{"compound": "Pd2Si", "space_group": "P-62m", "method": "RPBE on rescaled r²SCAN geometries", "energy of formation [eV/atom]": -0.7, "lab value": "formation enthalpy -240.2 kJ/mol"}
{"compound": "one Pt atom on free-standing monolayer h-BN with a single B vacancy, at 2% biaxial tension", "method": "r²SCAN+rVV10", "remark": "not checked against measurements; leaving the opening costs more", "barrier to pass through the sheet from where it lands [eV]": 1.06}
{"compound": "H-transfer step from adsorbed COH to the Mo(111) surface, COH* → CO* + H*", "method": "r²SCAN+rVV10//rev-vdW-DF2", "remark": "the same calculation in rev-vdW-DF2 missed its lab check", "activation barrier from the adsorbed reactant [eV]": 0.42}
{"compound": "the gas-phase reaction Bi(OiPr)3 + H2O → Bi(OH)(OiPr)2 + iPrOH", "method": "PBE0-D3(BJ)", "magnitude of the transition state's imaginary frequency [cm-1]": 532, "O-H distance in the transition state (breaking bond) [Å]": 1.321, "Bi-O distance in the transition state (breaking bond) [Å]": 2.292, "O-H distance in the transition state (forming bond) [Å]": 1.115, "Bi-O distance in the transition state (forming bond) [Å]": 2.303}
{"compound": "InGaZnO4 quenched into the amorphous state at 270 K ps⁻¹", "system": "O atom (neighbours Zn at 1.98 Å (which has 4 O), In at 2.04 Å (5 O), Zn at 2.10 Å (4 O), Zn at 2.11 Å (4 O); 2.33 Å from the defect) at interstitial H (charge 0; as H on metal; nearest metals Zn at 1.7 Å, Ga at 2.4 Å, Zn at 2.5 Å, Ga at 2.8 Å and In at 3.0 Å)", "method": "HSE06 on r²SCAN geometries", "remark": "a learned potential made the glass; the structure isn't a minimum in HSE06; this form is never the stable one in HSE06", "isotropic ¹⁷O hyperfine coupling [MHz]": -46.2, "principal ¹⁷O hyperfine value (smallest in size) [MHz]": -23.7, "principal ¹⁷O hyperfine value (middle in size) [MHz]": -24.0, "principal ¹⁷O hyperfine value (largest in size) [MHz]": -91.0}
{"compound": "O interstitial in amorphous In-Zn-O (In:Zn = 2:1)", "system": "site hosting a peroxo group at defect charge 0, one O having In neighbors at 2.07 and 2.37 Å, its partner Zn at 2.02 Å and In at 2.26 and 2.28 Å", "method": "HSE06 (relaxed in HSE06)", "remark": "a learned potential made the glass; not checked against measurements, and a related check on crystals missed; one site in one model; includes a lasting rearrangement of the glass", "transition level below conduction band (0/-1) [eV]": 0.63, "transition level below conduction band (-1/-2) [eV]": 1.06, "transition level above valence band (0/-2) [eV]": 1.09, "transition level above valence band (0/-1) [eV]": 1.31, "transition level above valence band (-1/-2) [eV]": 0.88}
{"compound": "amorphous In-Ga-Zn-O (In:Ga:Zn = 5:1:6)", "system": "mean spectrum of 8 random O atoms, defect-free, melt-quenched sample 4, broadened by 1 eV, energy scale aligned to the experimental peak of ZnO", "method": "r²SCAN with a full core hole", "remark": "such values missed their lab check; a learned potential made the glass", "onset of the O K-edge absorption (where the cross-section reaches 0.25 Mb) [eV]": 531.63, "centroid of the O K-edge absorption (over 528 to 548 eV) [eV]": 538.45, "peak energy of the O K-edge absorption (1st of 2 peaks) [eV]": 533.5, "peak energy of the O K-edge absorption (2nd of 2 peaks) [eV]": 535.3}
{"compound": "gas-phase dissociative ionization e⁻ + 4-MeOC6H4NH2 → C7H8NO⁺ (SMILES COc1ccc([NH])cc1) + H + 2 e⁻", "system": "parent molecule: 4-methoxyaniline", "method": "PBE0-D3(BJ)//ωB97X-D3(BJ)", "thermochemical threshold energy at 0 K [eV]": 10.76}
{"compound": "unimolecular decomposition of Nb(O)H(g) to NbH(g) and O(g)", "method": "B2GP-PLYP-D3(BJ)//ωB97X-D3(BJ)", "remark": "not checked against measurements", "bond dissociation energy at 0 K [eV]": 7.80}
{"compound": "(Er + Ta)-doped rutile TiO2 (8-f.u. cell, Ti sites substituted with 1 Er and 1 Ta)", "system": "most stable of the configurations tested, unstressed, monoclinic Cm", "method": "r²SCAN+rVV10", "remark": "not checked against measurements; 4f levels left out", "share of O in the valence band edge": 0.98, "share of Ti in the conduction band edge": 0.92}
{"compound": "bcc W(110)/W(110) interface with 7 × 10¹⁴ Cl atoms/cm² between the two sides", "system": "stack given from the bottom upwards, close-packed rows aligned", "method": "RPBE", "remark": "the same calculation in r2SCAN missed its lab check; an idealized interface; a lower structure may exist", "work of separation (at the weakest cut) [J/m²]": 1.15}
{"compound": "the aqueous cleavage of the Si-O bond of Si(OSiH3)(OH)2-OSiH3 (a cluster model of SiO2) by NH2OH (by its O)", "system": "3 further explicit waters, etchant at 1 mol/L, associative path", "method": "ωB97M-V/SMD//B3LYP-D4", "remark": "this method missed its lab check", "Gibbs energy barrier at 25 °C (largest rise from the reactants or any minimum reached first) [kJ/mol]": 92.6, "log10 of the Eyring rate per bond in s⁻¹ (25 °C, 1 mol/L of etchant)": -3.4, "log10 of the second-order Eyring rate constant per bond in L mol⁻¹ s⁻¹ (25 °C, dilute limit)": -3.4}